Calculations on Fe2Al3Si (space group Fd-3m) with r2SCAN yield a total magnetic moment per atom of 0.0 μB/atom.
With HSE06, we obtain for InAsSe$_3$ (space group Cmc2$_1$, no. 36) a theoretical energy band gap of 1.2 eV.
Calculations on stibnite (diantimony trisulfide) with r²SCAN+rVV10 yield a calculated density of 4.57 g/cm^3, a formation energy with respect to competing phases of -68 meV atom⁻¹ and a cohesive energy of 3.28 eV atom⁻¹. Measurements on it find a density of 4.57 g/cm³ (stibnite, 298 K) and a cohesive energy of 3.12 eV per atom (heats of formation).
Calculations on SrCu3Mn4O12 (space group Im-3) with HSE06 yield a theoretical minimum direct band gap of 2.09 eV, a calculated density of 6.09 g/cm^3 and a formation energy with respect to competing phases of 35 meV atom⁻¹.